Within PET-OMat-S (machine-learned potential), cubic CsKNaAlH6 in F-43m is found to have a K0 of 26 GPa.
triclinic Cs2Na2SiO4 in P-1 was studied in MACE-MPA-0 (machine-learned potential), where its K0 equals 31 GPa.
Within SevenNet-0 (machine-learned potential), orthorhombic KMgZn3AsO3 in Amm2 is found to have a K0 of 59 GPa.
rhombohedral GeBi2Se2Te2 in R3m was studied in DFT-LDA, where its K0 equals 44 GPa.